Simulation summary

compound; system; theory; remark; lower bound of log10 of the TiSi2(001)-to-HfO2 uptake-rate ratio at 350 °C; upper limit of the common logarithm of the ratio of the uptake rate on the (001) surface of TiSi2 to that on HfO2 at 350 °C
bare C54-TiSi2(001) vs. a-HfO2 (6.7 OH/nm²); "initial uptake of tetrakis(dimethylamido)hafnium after the inhibitor butylphosphonic acid (100 Pa; a layer with a one-molecule gap in each cell wherever it stays), precursor partial pressure 10 Pa"; transition-state theory on r2SCAN+rVV10 (no better than guessing on published processes); "this method missed its lab check on sticking probabilities; first steps on ideal surfaces, not a film's selectivity; one patch of a glass that a learned potential made; the limits are for a further step that takes 1 s or no time; the slab has a lower form; this approach missed its lab check on selectivity; uptake on HfO2 may be too high; uptake on TiSi2(001) is rough"; -7.0; -4.6